Calculations on NiAuSn8 (space group C222) (+1.5% uniaxial strain along [001]) with PET-OMAD-S (machine-learned potential) yield a total energy per atom referenced to zero strain of 1.263 meV atom⁻¹ and a longitudinal stress in uniaxial tension (+) or compression (−) of 1.120 GPa.
With SevenNet-l3i5+D3(BJ) (machine-learned potential), we obtain for rhombohedral InGaO3 (space group R-3) ((0001) plane strained biaxially by +2%) a total energy per atom referenced to zero strain of 9.796 meV atom⁻¹ and an average in-plane stress (tensile positive) of 6.746 GPa.
Calculations on monoclinic Fe7Co (space group C2/m) (uniaxially strained by +3% along [001], zero transverse strain) with MACE-MPA-0 (machine-learned potential) yield a total energy per atom referenced to zero strain of 12.20 meV atom⁻¹ and a longitudinal stress in uniaxial tension (+) or compression (−) of 10.64 GPa.
Calculations on trigonal In6N5P (space group P3m1) (ε_biax = +1.6% in the (0001) plane, all other strains zero) with PET-OMAD-S (machine-learned potential) yield a total energy per atom referenced to zero strain of 6.706 meV atom⁻¹ and an average in-plane stress (tensile positive) of 3.829 GPa.
Calculations on chalcopyrite ZnGeAs2 (space group I-42d) (+3% biaxial strain in the (001) plane) with SevenNet-l3i5 (machine-learned potential) yield a total energy per atom referenced to zero strain of 9.339 meV atom⁻¹ and an average in-plane stress (tensile positive) of 2.094 GPa.
With PET-OMat-S (machine-learned potential), we obtain for cubic Li3SrAlTe4 (space group P-43m) ((001) plane strained biaxially by +1%) a total energy per atom referenced to zero strain of 0.934 meV atom⁻¹ and an average in-plane stress (tensile positive) of 0.469 GPa.
Calculations on Sr2TiRuO6 (space group P4/mmm) (-2.25% biaxial strain in the (001) plane, other dimensions held) with SevenNet-0 (machine-learned potential) yield a total energy per atom referenced to zero strain of 15.48 meV atom⁻¹ and an average in-plane stress (tensile positive) of -9.564 GPa.
With PET-OMat-S (machine-learned potential), we obtain for trigonal Mg2ZnO3 (space group P-3m1) ((0001) plane strained biaxially by -2%) a total energy per atom referenced to zero strain of 8.935 meV atom⁻¹ and an average in-plane stress (tensile positive) of -7.544 GPa.
With MACE-MPA-0 (machine-learned potential), we obtain for tetragonal BaSrIrO4 (space group I4mm) (-4.5% axial strain in the [100] direction) a total energy per atom referenced to zero strain of 14.43 meV atom⁻¹ and a longitudinal stress in uniaxial tension (+) or compression (−) of -7.401 GPa.
Calculations on monoclinic AlNbO4 (space group C2/m) (+4.5% biaxial strain in the (100) plane, other dimensions held) with PET-OMAD-S (machine-learned potential) yield a total energy per atom referenced to zero strain of 55.24 meV atom⁻¹ and an average in-plane stress (tensile positive) of 14.76 GPa.
Calculations on CuAu-type In0.5Ga0.5As (+1% axial strain in the [110] direction) with PBEsol yield a total energy per atom referenced to zero strain of 0.418 meV atom⁻¹ and a longitudinal stress in uniaxial tension (+) or compression (−) of 0.562 GPa.
Calculations on Pb2AlNbO6 (space group Pmm2) (+0.75% biaxial strain in the (001) plane) with PET-MAD-S 1.6 (machine-learned potential) yield a total energy per atom referenced to zero strain of 1.209 meV atom⁻¹ and an average in-plane stress (tensile positive) of 2.114 GPa.
With PBEsol, we obtain for rhombohedral Li2NbAsO6 (space group R3) (uniaxially strained by +3% along [0001], zero transverse strain) a total energy per atom referenced to zero strain of 2.649 meV atom⁻¹ and a longitudinal stress in uniaxial tension (+) or compression (−) of 3.196 GPa.
With r2SCAN, we obtain for Zn2Hg2Se3Te (space group Pm) (-2.4% uniaxial strain along [100]) a total energy per atom referenced to zero strain of 3.699 meV atom⁻¹ and a longitudinal stress in uniaxial tension (+) or compression (−) of -1.801 GPa.
Calculations on monoclinic NbOI2 (space group C2) (uniaxially strained by -3% along [001], zero transverse strain) with r2SCAN+rVV10 yield a total energy per atom referenced to zero strain of 8.092 meV atom⁻¹ and a longitudinal stress in uniaxial tension (+) or compression (−) of -3.313 GPa.
With PET-OMAD-S (machine-learned potential), we obtain for tetragonal Na4CdTl3 (space group P-4m2) ((100) plane strained biaxially by -3%) a total energy per atom referenced to zero strain of 7.838 meV atom⁻¹ and an average in-plane stress (tensile positive) of -1.813 GPa.
Calculations on hexagonal KCoNiIn9 (space group P-6m2) ((10-10) plane strained biaxially by +2.4%) with PBE yield a total energy per atom referenced to zero strain of 6.370 meV atom⁻¹ and an average in-plane stress (tensile positive) of 1.686 GPa.
Calculations on tetragonal Cu2ZnSnSe4 (space group I-42m) (ε_biax = +1.6% in the (001) plane, all other strains zero) with SevenNet-0 (machine-learned potential) yield a total energy per atom referenced to zero strain of 4.212 meV atom⁻¹ and an average in-plane stress (tensile positive) of 1.707 GPa.
Calculations on Al4AsP3 (space group P-43m) (-0.75% biaxial strain in the (111) plane) with GFN1-xTB (tight binding) yield a total energy per atom referenced to zero strain of 1.139 meV atom⁻¹ and an average in-plane stress (tensile positive) of -1.156 GPa.
With PBEsol, we obtain for trigonal ordered ZnS0.625Se0.375 (space group P3m1) ((0001) plane strained biaxially by +2%) a total energy per atom referenced to zero strain of 6.773 meV atom⁻¹ and an average in-plane stress (tensile positive) of 2.758 GPa.
With PBE, we obtain for orthorhombic CaCl2 (space group Pnnm) ((010) plane strained biaxially by +1.2%) (remark: doubtful: the cell may not be fully relaxed) a total energy per atom referenced to zero strain of 0.668 meV atom⁻¹ and an average in-plane stress (tensile positive) of 0.384 GPa.
Calculations on tetragonal Ba2TiSnO6 (space group P4/mmm) ((100) plane strained biaxially by -1%) with rigid-ion Morse (force field) yield a total energy per atom referenced to zero strain of 2.813 meV atom⁻¹ and an average in-plane stress (tensile positive) of -3.411 GPa.
Calculations on monoclinic AlIn5As6 (space group Cm) (uniaxially strained by +2% along [010], zero transverse strain) with PBEsol yield a total energy per atom referenced to zero strain of 2.843 meV atom⁻¹ and a longitudinal stress in uniaxial tension (+) or compression (−) of 1.927 GPa.
Calculations on β-quartz SiO2 (ε_biax = +1.5% in the (10-10) plane, all other strains zero) with PBE yield a total energy per atom referenced to zero strain of 5.912 meV atom⁻¹ and an average in-plane stress (tensile positive) of 4.387 GPa.